First-principles data

According to DFT-HSE06, Fe_Ga-H complex near the a-Al$_2$O$_3$/a-InGaZnO$_4$ interface (2.3 Å into the amorphous InGaZnO4 from interface 1) (remark: one site in one model; this method missed its lab check) has an A$_{iso}$(57Fe) of the atom with the highest spin population, q = +1 of -23.6 MHz.
At the r2SCAN+rVV10 level, the reaction H(g) + F* → HF(g) (abstraction by a radical) at a surface C atom at a step's edge on otherwise H-terminated 4H-SiC(0001) with bilayer steps (a neighbouring C bears H, 2.62 nm² cell) shows a change in activation energy on including ZPE, with the adsorbed state as the initial state of 0.00 eV, a ΔZPE of the transition state relative to the separated reactants of 0.02 eV, a ΔE$_{ZPE}$ of adsorption, prior to reaction of 0.03 eV and a zero-point vibrational energy (ZPVE) correction to the reaction energy between separated reactants and separated products of 0.18 eV.
At the ωB97M-V//ωB97X-D3(BJ) level, gaseous CF3CCF3 (remark: not checked against measurements) shows an AIE (cation rearranges) of 7.94 eV.
According to DFT-r2SCAN, an isolated [100] wire in vacuum, 0.65 nm in diameter, of cubic CoSi (P2$_1$3) (14 atoms per repeat, as Co7Si7) (remark: this method missed its lab check on elements' work functions; partly reconstructed from the ideal cut; magnetic here, unlike the bulk, perhaps spuriously) has a work function of 4.66 eV.
At the r2SCAN+rVV10 level, free-standing wz-AlN(0001) (bulk space group P6_3mc, thickness of 4 cation layers) (2×2 cell, with 3 × (OH⁻ added on the positive face and H⁺ added on the negative face) per 33 Å² cell) (remark: not checked against measurements) shows an average bond length of 4-fold coordinated N at the positive polar surface of 1.95 angstrom, an avg. Bader charge of N (CN = 4, +P surface) of -2.34 e, an average cation–NH bond length for 3-fold coordinated NH on the positive polar surface of 1.97 angstrom, an average QTAIM charge of NH with 3 cation neighbors at the surface with positive polarization charge of -1.59 e, an average bond length of 3-fold coordinated O at the positive polar surface of 1.92 angstrom and an avg. Bader charge of O (CN = 3, +P surface) of -1.69 e.
According to ωB97M-V//ωB97X-D3(BJ), the removal of one hydrogen atom from an isolated MoHCl$_2$ molecule to leave MoCl$_2$ (remark: not checked against measurements) has a bond dissociation energy at 0 K of 2.47 eV.
According to r2SCAN+rVV10, a heterobilayer with SnSe$_2$ on top of polar CuInP$_2$Se$_6$ (√3×√3 on 1×1 cells, rotated by 30°, the polar layer strained to fit, the polar layer's dipole towards SnSe2, which lies on its side with the Cu) (remark: not checked against measurements) has an interlayer binding energy E$_b$ of 16.61 meV/Å^2, a d$_{int}$ (distance between the layers' facing atomic planes) of 3.180 angstrom, a voltage of the top-side vacuum with respect to the bottom-side vacuum of 0.228 V and a polar-layer-to-SnSe$_2$ electron transfer per unit area of 4.72 ×10¹² cm⁻².
At the ωB97M-V//ωB97X-D3(BJ) level, the gas-phase dissociation GaH(NEtMe) → Ga(NEtMe) + H (remark: not checked against measurements) shows a bond dissociation energy at 0 K of 1.26 eV.
According to DFT-HSE06, the Al$_{i}$ defect in Si (with the pure elements as reservoirs) (remark: a lower state may be missing; not checked against measurements) has a defect formation energy at mid-gap of 2.86 eV, a thermodynamically stable charge state at E$_F$ = E$_{VBM}$ + E$_g$/2 of 1 e, a defect formation energy of the +2 charge state for E$_F$ at the valence band edge of 2.08 eV and a defect formation energy of the +1 charge state for E$_F$ at the valence band edge of 2.29 eV.
At the scalar-relativistic LDA level, the Ga–Ba pair (neutral atoms, isolated) (lowest electronic state found, head-on collision, by centre-of-mass energy) (remark: not checked against measurements) shows a distance of closest approach at 1000 eV of 0.657 angstrom and a distance of closest approach at 3000 eV of 0.4666 angstrom.
According to a mean-field microkinetic model on r2SCAN+rVV10//rev-vdW-DF2 (worse than guessing on published processes), thermal atomic layer deposition of ruthenium from (p-cymene)(1,3-cyclohexadiene)ruthenium and N$_2$O on the Ru(0001) surface (doses: 10 Pa for 2 s then 100 Pa for 10 s, with 5 s purges, chd: 1,3-cyclohexadiene, cymene: p-cymene) (remark: this model missed its lab check; the model has no sink for the precursor's carbon, so any that stays limits growth; no sign that the precursor is stable) has an upper temperature limit of the ALD window (scanned from 50 to 400 °C) of 400 °C.
At the DFT-r2SCAN level, wurtzite GaN with Gd on 33.3% of the cation sites ((0001) film at +3% biaxial strain, one quasi-random Ga32Gd16N48 cell) (remark: the same calculation in r2SCAN+rVV10 missed its lab check) shows an in-plane optical dielectric constant (perpendicular to c) of 6.40 and an out-of-plane optical dielectric constant (parallel to c) of 6.34.
At the PBE0-D3(BJ)//ωB97X-D3(BJ) level, the ionizing electron–Mo(C$_2$H$_4$)(CO)$_5$ collision in the gas phase that yields the Mo(C$_2$H$_4$)(CO)$_4$ cation, a neutral CO fragment and 2 free electrons (remark: not checked against measurements) shows a minimum energy thermochemically required for the reaction at 0 K of 9.30 eV.
At the PBE0-D3(BJ)//ωB97X-D3(BJ) level, the electron-induced loss of a singly charged hydrogen cation from gas-phase NbH$_2$ leaving neutral NbH and 2 free electrons (remark: not checked against measurements) shows a minimum energy thermochemically required for the reaction at 0 K of 16.21 eV.
At the LC-ωPBE-D3(BJ)/SMD//B3LYP-D4 level, the aqueous cleavage of the Ge-Ge bond of Ge(SiH3)2(OH)-GeH3 (a cluster model of SiGe) by HF (3 further explicit waters, etchant at 1 mol/L, direct path with no adduct) (remark: this method missed its lab check) shows a free energy of the pre-reaction complex with respect to the isolated reactants at 25 °C of 15.9 kJ mol⁻¹, a ΔG‡ relative to separated reactants (Ge-F forming, Ge-Ge breaking, 4 H transfers, 25 °C) of 154.0 kJ mol⁻¹ and a ΔG(separated reactants → product complex) at 25 °C of 11.1 kJ mol⁻¹.
At the PBEsol (partly with r2SCAN force constants) + T-matrix and Boltzmann transport level, the Cr$_{Ga}$ defect in GaN (charge +1, 2 unpaired electrons, no free-carrier scattering, 1e20 defects/cm³, averaged over directions) (remark: the same calculation in r2SCAN missed its lab check on dopants that give free carriers; the defect's scattering is probably a little low; leaves out scattering by the defect's spin or reorientation; the change in the bonds probably reaches beyond the atoms calculated; from a small supercell, whose images affect the defect strongly) shows a κ$_L$ (300 K, defect IFC perturbation only) of 186 W/m-K.